DFT results

1. CaBiS2F (P4/nmm): HSE06@PBE (remark: doubtful: the k-points may have missed a band edge, or a crossing of bands) computed band gap 1.16 eV